| Compound | Symmetry | Method | Result | measured |
|---|---|---|---|---|
| orthorhombic barium monoferrite | Imm2 | r2SCAN+U | site magnetic moment (max.) 3.65 μB; Js 0.00 T; energy gain of the FM state over the most stable alternative spin configuration -317 meV per magnetic atom | BaFe2O4 (Cmc21): ordered moment = 4.58 μB (for Fe) |
| Er5Rh2Zn2 | I4/mmm | r2SCAN | D_calc 9.94 g cm⁻³; signed distance to the hull of all other phases (positive above) 50 meV per atom; D(EF) 0.59 per eV per atom | - |
| monoclinic Li₃FeO₄ | C2/c | r2SCAN+U | magnetization M 0.00 μ_B/atom | - |
| hexagonal NaNb₃Se₆ | P6̄2m | r2SCAN+rVV10 | cell volume per atom 23.9 Å3/atom | - |
| tetragonal SrCuN | P4₂/mmc | r2SCAN | formation energy per atom -0.52 eV/atom | - |
| monoclinic C₃H₃PN₂ | Cm | HSE06 | calculated Eg 5.38 eV | - |
| PdSeCl | P-1 | HSE06 | calculated Eg 1.71 eV | - |
| rhombohedral B₂CS | R3m | r2SCAN | D_calc 2.53 g cm⁻³; cohesive energy per atom 5.84 eV/atom | - |
| orthorhombic Ba₂TaIrSe₆ | Pnnm | PBEsol | cell volume per atom 25.0 Å3/atom | - |
| Gd3Mg2Au5 | R-3m | r2SCAN+rVV10 | cell volume per atom 21.3 Å3/atom | - |
| orthorhombic LiAu₂ | Pnma | r2SCAN | cell volume per atom 16.4 Å3/atom | - |
| Cs3NaAu4 | Pmmn | r2SCAN | cell volume per atom 39.7 Å3/atom | - |